DFT results

Q: What does transition-state theory on RPBE//r2SCAN+rVV10 give for the reaction Si3H8(g) + H* → Si2H5* + SiH4(g) (exchange with a surface group; the molecule's Si atom gives one of its own H atoms to the leaving group, and takes the surface's) at a surface Si atom that is rebonded to a step on stepped H-covered Si(001)-(2×1) with SB steps of the rebonded type (surface supercell of 4.73 nm²) (remark: not checked against measurements)?
A: The log10 of the gas-surface reaction rate in s⁻¹ per free site at a reactant gas pressure of 1 Torr and 400 °C is -14.7, the log10 of the gas-surface reaction rate in s⁻¹ per free site at a reactant gas pressure of 1 Torr and 600 °C is -10.9, the log10 of the gas-surface reaction rate in s⁻¹ per free site at a reactant gas pressure of 1 Torr and 800 °C is -8.5 and the log10 of the gas-surface reaction rate in s⁻¹ per free site at a reactant gas pressure of 1 Torr and 1000 °C is -6.9.

Q: What does transition-state theory on rev-vdW-DF2//r2SCAN+rVV10 give for the etch step (*O)2SiF2 + CH3F(g) → (*O)SiF3 + *OCH3 (CH3F breaking the Si-O back bond; once the site has reacted with 1 HF) on F/α-cristobalite SiO₂(101) at a coverage of 4.9 nm⁻² (in-plane cell area of 1.63 nm²) (remark: r2SCAN+rVV10 missed its lab check on barriers)?
A: The log₁₀[r(1 Torr, 25 °C)/s⁻¹] for reaction from the gas phase (r per free site) is -36.0, the log₁₀[r(1 Torr, 250 °C)/s⁻¹] for reaction from the gas phase (r per free site) is -19.8, the log₁₀[r(1 Torr, 600 °C)/s⁻¹] for reaction from the gas phase (r per free site) is -10.9, the log10(k/s⁻¹) for barrier crossing from the adsorbed state at 25 °C is -29.7 and the log10(k/s⁻¹) for barrier crossing from the adsorbed state at 250 °C is -12.3.

Task: estimate the transition-state theory on r2SCAN+rVV10 result for the etch step (*Ge)(*GeH)(*Si)Si(OH) + HF(g) → (*GeH)(*Si)SiF(OH) + *GeH (HF breaking the Si-Ge back bond) on Si0.5Ge0.5(100), with OH on each dimer's Si and H on its Ge, on alternate sides of the row (at the Si that starts bonded to O at 1.66, Si at 2.36, Ge at 2.39 and Ge at 2.47 Å, whose 2.39 Å bond breaks, 1.22 nm² cell) (remark: this method missed its lab check on barriers; one random arrangement of the alloy).
Answer: log₁₀[r(1 Torr, 250 °C)/s⁻¹] for reaction from the gas phase (r per free site) -6.2, log₁₀[r(1 Torr, 600 °C)/s⁻¹] for reaction from the gas phase (r per free site) -2.6, log10(k/s⁻¹) for barrier crossing from the adsorbed state at 25 °C -14.0, log10(k/s⁻¹) for barrier crossing from the adsorbed state at 250 °C -2.6 and log10(k/s⁻¹) for barrier crossing from the adsorbed state at 600 °C 3.5